{"compound": "TS geometry for migration of atomic oxygen into the IrSi(011) surface terminated by Si", "system": "axes b < a < c, the most weakly bound atom of an adsorbed layer of 10.2 O atoms/nm² (8 per cell), with the others left on the surface, between its most stable site on the surface and that up to 2.15 Å deep", "method": "rev-vdW-DF2", "remark": "the layer reconstructs the surface, and other reconstructions may be lower; a whole plane shifted sideways, so it may depend on the slab's size; the highest saddle may be that of a move along the surface; the saddle leads to a state with a displaced host atom", "height of O above the clean surface's top atoms [Å]": 1.40, "distance from O to the nearest Si [Å]": 1.68, "distance from O to the nearest other O of the layer [Å]": 2.43, "Bader charge of O [e]": -1.32}